Simulation summary

We ran PET-OMat-S (machine-learned potential) on the (010) facet of titanium niobium silicide (TiNbSi2) (Immm) (4.5 Å slab) and found that its surface energy per unit area is 1.08 J m⁻².
When the (001) surface of MoSi2-type Ti2Zn (I4/mmm) (5.4 Å film) is calculated with PBEsol, the surface energy per unit area is 2.67 J m⁻².
We ran PBE on the (001) facet of intermetallic CdAl5 (P2/m) (7.2 Å slab) and found that its surface energy per unit area is 0.78 J m⁻².
When the (311) facet of fcc Mg (5.4 Å slab) is calculated with r2SCAN, the surface energy per unit area is 0.81 J m⁻². In the lab, Mg (P63/mmc) shows a mean surface energy of 0.79 J/m².
We ran r²SCAN+D3(BJ)-ATM on the (110) facet of copper zinc oxide (CuZnO2) (Pmma) (6.0 Å slab) (remark: doubtful: it includes the strain energy of another functional's geometry) and found that its surface energy per unit area is 1.14 J m⁻².
When the (0001) facet of intermetallic Mg3Au (P6_3/mmc) (4.2 Å slab) is calculated with SevenNet-l3i5 (machine-learned potential), the surface energy per unit area is 0.69 J m⁻².
When the (010) facet of SnSi3CGe3 (Cm) (5.8 Å slab) is calculated with SevenNet-0 (machine-learned potential), the surface energy per unit area is 0.62 J m⁻².
We ran EAM (force field) on the (001) facet of intermetallic PdAu2 (I4/mmm) (5.9 Å slab) and found that its surface energy per unit area is 1.10 J m⁻².
We ran PBEsol on the (110) surface of TaMo2SbN2 (P4mm) (6.5 Å film) and found that its surface energy per unit area is 1.18 J m⁻².
We ran PBE on the (010) facet of zirconium ruthenium phosphide (ZrRuP) (Pnma) (3.9 Å slab) (remark: doubtful: it includes the strain energy of another functional's geometry) and found that its surface energy per unit area is 2.16 J m⁻².
We ran PBE on the (010) facet of hafnium titanium niobium nitride (HfTiNbN3) (Imm2) (8.7 Å slab) (remark: doubtful: it includes the strain energy of another functional's geometry) and found that its surface energy per unit area is 1.26 J m⁻².
We ran PBEsol on the (110) facet of chalcopyrite AgAlTe2 (8.8 Å slab) (remark: doubtful: it includes the strain energy of another functional's geometry) and found that its surface energy per unit area is 0.32 J m⁻².
We ran PBE on the (11-20) facet of CdHgSSe (P3m1) (6.5 Å slab) and found that its surface energy per unit area is 0.21 J m⁻².
We ran PET-OMat-S (machine-learned potential) on the (010) facet of intermetallic NbW2Mo3 (Cmm2) (4.5 Å slab) and found that its surface energy per unit area is 2.71 J m⁻².
We ran PET-OMat-S (machine-learned potential) on the (100) facet of intermetallic CoCu (C2/m) (16.5 Å slab) and found that its surface energy per unit area is 1.63 J m⁻².
When the (10-11) facet of calcium magnesium antimonide (CaMg2Sb2) (P-3m1) (14.2 Å slab) is calculated with PBE (remark: doubtful: it includes the strain energy of another functional's geometry), the surface energy per unit area is 0.71 J m⁻².
We ran MACE-MPA-0 (machine-learned potential) on the (110) surface of WGeSi (Cmcm) (12.1 Å film) and found that its surface energy per unit area is 1.93 J m⁻².
When the (100) surface of PtNiAl2 (P21) (9.5 Å film) is calculated with PBEsol, the surface energy per unit area is 1.79 J m⁻².
We ran PET-OMAD-S (machine-learned potential) on the (001) facet of intermetallic WAl12 (Im-3) (7.5 Å slab) and found that its surface energy per unit area is 1.28 J m⁻².
We ran MACE-MPA-0 (machine-learned potential) on the (10-10) facet of cobalt nickel telluride (CoNiTe4) (P-3m1) (10.0 Å slab) and found that its surface energy per unit area is 0.45 J m⁻².
We ran r2SCAN on the (010) surface of NiAl3 (Pnma) (7.3 Å film) (remark: doubtful: it includes the strain energy of another functional's geometry) and found that its surface energy per unit area is 1.70 J m⁻².
We ran r²SCAN+SOC on the (10-10) facet of ordered Hg0.5Zn0.5S (P6_3mc) (10.2 Å slab) (remark: doubtful: it includes the strain energy of another functional's geometry) and found that its surface energy per unit area is 0.36 J m⁻².
We ran SevenNet-0 (machine-learned potential) on the (010) facet of vanadium tungsten silicide (VW3Si8) (Immm) (11.8 Å slab) and found that its surface energy per unit area is 1.13 J m⁻².
When the (11-20) facet of ZrNbCN (R3m) (9.6 Å slab) is calculated with MACE-MPA-0 (machine-learned potential), the surface energy per unit area is 2.46 J m⁻².
When the (110) facet of C1b MnPtSb (8.8 Å slab) is calculated with CHGNet 0.3.0 (machine-learned potential), the surface energy per unit area is 0.51 J m⁻².
We ran PET-OMat-S (machine-learned potential) on the (11-20) facet of lead tin telluride (Pb4SnTe5) (R-3m) (9.1 Å slab) and found that its surface energy per unit area is 0.18 J m⁻².
When the (100) surface of α-CsHF2 (I4/mcm) (15.3 Å film) is calculated with LDA (remark: doubtful: it includes the strain energy of another functional's geometry), the surface energy per unit area is 0.28 J m⁻².
When the (11-20) facet of ordered Hf0.5Zr0.5N (P-6m2) (4.7 Å slab) is calculated with PET-OMAD-S (machine-learned potential), the surface energy per unit area is 2.55 J m⁻².
When the (11-20) surface of In2GaAl2P5 (R3m) (8.0 Å film) is calculated with PBEsol, the surface energy per unit area is 0.78 J m⁻².
We ran PBE on the (11-20) facet of barium silicide (BaSi2) (P6/mmm) (4.1 Å slab) (remark: doubtful: it includes the strain energy of another functional's geometry) and found that its surface energy per unit area is 0.49 J m⁻².
We ran MACE-MPA-0 (machine-learned potential) on the (100) surface of TaMo2 (Fmmm) (7.9 Å film) and found that its surface energy per unit area is 3.37 J m⁻².
We ran WC on the (110) facet of intermetallic Ti2PtAu (P4/mmm) (8.0 Å slab) (remark: doubtful: it includes the strain energy of another functional's geometry) and found that its surface energy per unit area is 2.06 J m⁻².